Simulation summary

crystal; symmetry; method; G [GPa]; Young's modulus [GPa]; measured
CoPt; I41/amd; r2SCAN meta-GGA; 88; 233; CoPt (phase not stated): Young's modulus = 196.13 GPa (tempered after quenching, partly ordered)
AgInS2; P-4m2; r²SCAN+rVV10; 14; 39; -
Cu4ZnFeGe2S8; Amm2; r2SCAN meta-GGA; 36; 94; -
HgCdI4; P-1; r2SCAN meta-GGA; 5; 13; -
Ni4SiB; P4/nbm; r2SCAN meta-GGA; 78; 210; -
PdPb; P63/mmc; r2SCAN meta-GGA; 24; 65; -
HfZrCu2; P1; r2SCAN meta-GGA; 43; 116; -
Cd4SiAs4; I41/amd; r²SCAN+rVV10; 16; 43; -
W2MnCoB2; Pmn21; r2SCAN meta-GGA; 194; 482; -
Sc3GeSe2; Immm; r2SCAN meta-GGA; 57; 140; -
Ba3PbNiCrRe2O12; R3m; r2SCAN meta-GGA; 66; 175; -
Ag2MnO3; C2/m; r2SCAN meta-GGA; 31; 86; -
MgAl2SiN4; I-42m; r2SCAN meta-GGA; 120; 301; -
FeSbO2F2; C2/c; r²SCAN+U; 52; 125; -
C8H8BNF2; P21; r²SCAN+D4; 4; 11; -
BaZrTeO6; P312; r2SCAN meta-GGA; 37; 99; -